Computed values

tetragonal Ga5CoU (1 1 2) (No. 123) / r2SCAN / surface energy 1.42 J/m2
Na4PbO4 (P-1), (10-1) surface / r²SCAN+rVV10 / surface energy 0.68 J/m2
monoclinic Zr2HfO (3 0 -1) (No. 15) / r2SCAN / surface energy 2.01 J/m2
La2Ni3 (Cmce), (010) surface, no spin / r2SCAN / surface energy 0.80 J/m2
hexagonal SnNi (11-20) (No. 194), spin polarization neglected / r2SCAN / surface energy 1.37 J/m2
Gd2Pt (Pnma), (011) surface / r2SCAN / surface energy 1.09 J/m2
tetragonal Nb5Ra2O9 (0 0 1) (No. 123) / r2SCAN / surface energy 1.03 J/m2
Na3GeTe3 (P21/c), (011) surface / r²SCAN+rVV10 / surface energy 0.30 J/m2